DFT results

formula; symmetry; case; method; near-Fermi-level density of states (DOS, window half-width ≈ 0.4 eV) [states/eV per atom]
Pd6Au5Zn; Immm, No. 71; Pt substituting for Au (site 2 of 3), 10% Pt doping; PBEsol; 0.771
Mg2Pt5Cu; I4/mmm, No. 139; neutral missing Mg atom, 32-site supercell; r2SCAN; 0.623